rhombohedral Y2SnSe4 (space group R-3m); r2SCAN+rVV10; bulk modulus: 34 GPa
hexagonal Zr3AlB8 (space group P6/mmm); r²SCAN; bulk modulus: 231 GPa
tetragonal RbTc4O8 (space group I4/m); r²SCAN; bulk modulus: 113 GPa
orthorhombic WReCo2B2 (space group Pmn2_1); r²SCAN; bulk modulus: 365 GPa
MnZn2As2 (space group P-3m1); r²SCAN; bulk modulus: 73 GPa
tetragonal Cu2MgO4 (space group I4_1/amd); r²SCAN; bulk modulus: 83 GPa
rhombohedral LuFe3 (space group R-3m); r²SCAN; bulk modulus: 122 GPa
hexagonal CoPd3 (space group P-6m2); r²SCAN; bulk modulus: 181 GPa